Calculated properties

| compound | symmetry | case | functional | average DOS within approximately ±0.2 eV of the Fermi level [states/eV per atom] |
|---|---|---|---|---|
| AlOsMn | P4/nmm | uniaxial strain ∥ [100]: +1% | MS2 | 0.753 |